Calculated properties

Within r2SCAN, Au4 Ca1 Sn3 Sr2 (space group P-4m2, no. 115) is found to have a states at the Fermi level per eV per atom of its element (Sr 4d) of 0.47, a states at the Fermi level per eV per atom of its element (Ca 3d) of 0.38, a states at the Fermi level per eV per atom of its element (Au 5d) of 0.096, a states at the Fermi level per eV per atom of its element (Sn 5s) of 0.037 and a states at the Fermi level per eV per atom of its element (Sn 5p) of 0.58.